Within PBEsol, K4Cd2PbSn (Amm2, orthorhombic) is found to have a Hill shear modulus of 8.61 GPa, a modulus of elasticity (Hill average) of 21.62 GPa, a highest zone-center phonon frequency of the computed cell of 177.9 cm^-1, a Poisson's ratio νH in the Hill approximation of 0.255, a longitudinal sound speed in the polycrystalline material of 2.568 km/s and a vt (polycrystal) of 1.472 km/s.
Within r2SCAN, ordered Rb0.5K0.5MnCl3 (Cmmm, orthorhombic) is found to have a Hill shear modulus of 16.86 GPa, a modulus of elasticity (Hill average) of 43.75 GPa, a maximum local spin moment of 4.556 Bohr magnetons, a formation energy referenced to the P4/mbm phases of KMnCl3 and RbMnCl3 of 3.021 meV/atom, a Poisson's ratio νH in the Hill approximation of 0.297 and a longitudinal sound speed in the polycrystalline material of 4.463 km/s.
Within PET-OMat-S (machine-learned potential), Y3PdCu2 (P4/mmm, tetragonal) is found to have a Hill shear modulus of 28.11 GPa, a modulus of elasticity (Hill average) of 74.77 GPa, a single-crystal elastic constant C11 of 103.4 GPa, a single-crystal elastic constant C12 of 57.75 GPa, a single-crystal elastic constant C13 of 59.11 GPa and a single-crystal elastic constant C33 of 100.8 GPa.
Y10FeNiTe8 (P4/m, tetragonal) was studied in MACE-MPA-0 (machine-learned potential), where its Hill shear modulus equals 29.63 GPa, its modulus of elasticity (Hill average) equals 75.32 GPa, its highest zone-center phonon frequency of the computed cell equals 183.2 cm^-1, its Poisson's ratio νH in the Hill approximation equals 0.271, its longitudinal sound speed in the polycrystalline material equals 3.994 km/s and its vt (polycrystal) equals 2.238 km/s.
Within PBEsol, BaSr5N3H3 (P31m, trigonal) is found to have a Hill shear modulus of 24.36 GPa, a modulus of elasticity (Hill average) of 60.76 GPa, a highest zone-center phonon frequency of the computed cell of 741.0 cm^-1, a formation energy referenced to the P-3m1 phases of Ba2NH and Sr2NH of 1.459 meV/atom, a Poisson's ratio νH in the Hill approximation of 0.247 and a longitudinal sound speed in the polycrystalline material of 4.054 km/s.
Within PET-MAD-S 1.6 (machine-learned potential), Ti4CuBi2 (I4/mcm, tetragonal) is found to have a Hill shear modulus of 38.99 GPa, a modulus of elasticity (Hill average) of 101.8 GPa, a single-crystal elastic constant C11 of 142.5 GPa, a single-crystal elastic constant C12 of 51.58 GPa, a single-crystal elastic constant C13 of 63.40 GPa and a single-crystal elastic constant C33 of 144.2 GPa.
Within PET-OMat-S (machine-learned potential), Ba2Pt2Au2BiAsSb2 (Pm, monoclinic) is found to have a Hill shear modulus of 26.42 GPa, a modulus of elasticity (Hill average) of 70.23 GPa, a highest zone-center phonon frequency of the computed cell of 172.4 cm^-1, a formation energy referenced to the P21/m phases of BaPtAuBiSb and BaPtAuAsSb of 6.063 meV/atom, a Poisson's ratio νH in the Hill approximation of 0.329 and a longitudinal sound speed in the polycrystalline material of 3.181 km/s.
Within PBEsol, La2Ni2O5 (P42/m, tetragonal) is found to have a Hill shear modulus of 62.35 GPa, a modulus of elasticity (Hill average) of 163.9 GPa, a single-crystal elastic constant C11 of 224.4 GPa, a single-crystal elastic constant C12 of 111.0 GPa and a single-crystal elastic constant C13 of 89.20 GPa.
HMgOF (Pmn21, orthorhombic) was studied in r2SCAN, where its Hill shear modulus equals 61.10 GPa, its modulus of elasticity (Hill average) equals 152.9 GPa, its Poisson's ratio νH in the Hill approximation equals 0.251, its longitudinal sound speed in the polycrystalline material equals 7.959 km/s, its vt (polycrystal) equals 4.587 km/s and its Debye temperature from elastic constants equals 739.5 K.
Ag2Cu3In (Cm, monoclinic) was studied in SevenNet-l3i5 (machine-learned potential), where its Hill shear modulus equals 16.59 GPa, its modulus of elasticity (Hill average) equals 47.19 GPa, its Poisson's ratio νH in the Hill approximation equals 0.422, its longitudinal sound speed in the polycrystalline material equals 3.656 km/s, its vt (polycrystal) equals 1.340 km/s and its Debye temperature from elastic constants equals 181.2 K.
Zr2Ti3Si4 (P21/c) was studied in MACE-MPA-0 (machine-learned potential), where its Hill shear modulus equals 101.4 GPa, its modulus of elasticity (Hill average) equals 249.7 GPa, its Poisson's ratio νH in the Hill approximation equals 0.232, its longitudinal sound speed in the polycrystalline material equals 7.662 km/s, its vt (polycrystal) equals 4.529 km/s and its Debye temperature from elastic constants equals 588.4 K.
Ir6NiGa5 (Immm, orthorhombic) was studied in r2SCAN (remark: doubtful), where its Hill shear modulus equals 90.86 GPa, its modulus of elasticity (Hill average) equals 243.1 GPa, its Poisson's ratio νH in the Hill approximation equals 0.338, its longitudinal sound speed in the polycrystalline material equals 4.835 km/s, its vt (polycrystal) equals 2.393 km/s and its Debye temperature from elastic constants equals 334.9 K.
Mn11FePt4Pd2Ni2 (I4mm, tetragonal) was studied in PET-OMat-S (machine-learned potential) (remark: doubtful: it relaxed to a cell whose proportions differ from the given one's by over 8%), where its Hill shear modulus equals 44.83 GPa, its modulus of elasticity (Hill average) equals 120.6 GPa, its highest zone-center phonon frequency of the computed cell equals 252.0 cm^-1, its formation energy referenced to the P4mm phases of Fe6Pt2PdNi and Mn6Pt2PdNi equals -3.765 meV/atom, its Poisson's ratio νH in the Hill approximation equals 0.345 and its longitudinal sound speed in the polycrystalline material equals 4.234 km/s.
Within SevenNet-l3i5 (machine-learned potential), Al3GaGe4O14 (P1) is found to have a Hill shear modulus of 56.40 GPa, a modulus of elasticity (Hill average) of 143.2 GPa, a highest zone-center phonon frequency of the computed cell of 928.8 cm^-1, a formation energy referenced to the C2/c phases of Al2Ge2O7 and Ga2Ge2O7 of 1.451 meV/atom, a Poisson's ratio νH in the Hill approximation of 0.270 and a longitudinal sound speed in the polycrystalline material of 6.557 km/s.
Within EAM (force field), Co4Pt5Ni4 (I4/m, tetragonal) is found to have a Hill shear modulus of 54.90 GPa, a modulus of elasticity (Hill average) of 151.0 GPa, a single-crystal elastic constant C11 of 246.8 GPa, a single-crystal elastic constant C12 of 169.6 GPa, a single-crystal elastic constant C13 of 183.3 GPa and a single-crystal elastic constant C33 of 249.2 GPa.
Ca2HFCl2 (P-4m2, tetragonal) was studied in SevenNet-0+D3(BJ) (machine-learned potential), where its Hill shear modulus equals 28.99 GPa, its modulus of elasticity (Hill average) equals 74.51 GPa, its single-crystal elastic constant C11 equals 93.70 GPa, its single-crystal elastic constant C12 equals 33.97 GPa, its single-crystal elastic constant C13 equals 46.32 GPa and its single-crystal elastic constant C33 equals 79.54 GPa.